With PBEsol, we obtain for tin-site bismuth (Bi_Sn) (site 2 of 4) in Sn4GeSi7 in No. 1 (sublattice concentration 1/12) a near-Fermi-level density of states (DOS, window half-width ≈ 0.4 eV) of 0.170 states/eV per atom. Calculations on Ca2LaCu in No. 99 with optPBE-vdW yield a near-Fermi-level density of states (DOS, window half-width ≈ 0.4 eV) of 1.152 states/eV per atom. With HSE06, we obtain for a neutral rhodium-on-tungsten antisite (Rh_W) in WRh7 in No. 225 (32-atom simulation cell) a near-Fermi-level density of states (DOS, window half-width ≈ 0.4 eV) of 0.720 states/eV per atom. With HSE12s, we obtain for a neutral missing rhodium atom (v_Rh) in YTi2Rh2 in No. 139 (25-atom simulation cell) a near-Fermi-level density of states (DOS, window half-width ≈ 0.4 eV) of 0.850 states/eV per atom.